Compound, Functional, Remark, Diffusion barrier for hops on the terrace above the step [eV], Diffusion barrier for hopping along the lower step edge [eV], E_a for step descent by hopping (initial state at the upper step edge) [eV], Ehrlich–Schwoebel barrier for hopping (step-descent saddle energy minus terrace saddle energy) [eV], "Step-descent barrier by exchange, from the upper step edge [eV]", Saddle-point energy for step descent by exchange relative to the terrace-diffusion saddle point [eV]
"a single Cu adatom at an A step (with a square microfacet), with Co in every second site of its edge, of Cu(111)", RPBE, the same calculation in r2SCAN+rVV10 missed its lab check on barriers; the added element's arrangement is assumed, 0.070, 0.343, 0.473, 0.280, 0.358, 0.165
"single Rh adatom at an Ge-substituted B-type step of Rh(111), with every second edge atom replaced by Ge", GGA-PBEsol, "the same calculation in r2SCAN+rVV10 missed its lab check on barriers; the adatom is metastable, as it's lower once it enters or rearranges the surface; the added element's arrangement is assumed", 0.194, 0.760, 0.610, 0.211, 0.043, -0.356
"a single Mo adatom at a close-packed step, with Sb in every second site of its edge, of Mo(110)", GGA-PBEsol, "the same calculation in r2SCAN+rVV10 missed its lab check on barriers; the adatom is metastable, as it's lower once it enters or rearranges the surface; the added element's arrangement is assumed", 0.588, 0.765, 3.107, 2.519, 1.300, 0.712